DFT results

When the recoil ejection of O from the surface of W(110), with half a layer of O in threefold hollows (2×1) (kick 25° from the outward normal at a random open azimuth to the O atom, which has 3 O-W bonds to the surface and is outermost, 1.13 nm² cell at 0 K, one trajectory after a recoil of 8.207 eV) is calculated with r2SCAN molecular dynamics, the E_kin,⊥ of the O atom at 6.62 fs is 4.86 eV, the E_kin,⊥ of the O atom at 13.71 fs is 2.47 eV, the E_kin,⊥ of the O atom at 25.24 fs is 1.17 eV, the E_kin,⊥ of the O atom at 40.36 fs is 0.58 eV, the E_kin,⊥ of the O atom at 61.8 fs is 0.37 eV and the E_kin,⊥ of the O atom at 88.57 fs is 0.31 eV.

When the recoil ejection of O from the surface of fluorinated monoclinic HfO2(-111), with 18.3 F per nm² (kick 50° from the outward normal at a random open azimuth to the O atom, which has 3 O-Hf bonds to the surface and lies 1.84 Å below the highest atom, 1.31 nm² cell at 0 K, one trajectory after a recoil of 14.48 eV) is calculated with r2SCAN molecular dynamics, the E_kin,⊥ of the O atom at 6.29 fs is 5.66 eV, the E_kin,⊥ of the O atom at 12.75 fs is 4.01 eV, the E_kin,⊥ of the O atom at 20.53 fs is 2.57 eV, the E_kin,⊥ of the O atom at 30.8 fs is 1.90 eV, the E_kin,⊥ of the O atom at 41.67 fs is 1.37 eV and the E_kin,⊥ of the O atom at 54.49 fs is 1.09 eV.